DFT results

Within DFT (r2SCAN), Hg2Cu4SiGeS8 (Pm, #6) (remark: without LO-TO splitting) is found to have a highest-frequency Γ mode without LO–TO splitting of 501 cm-1. Li2SrO2 (I41/amd, #141) was studied in r2SCAN+D4 (remark: without LO-TO splitting), where its highest-frequency Γ mode without LO–TO splitting equals 769 cm-1.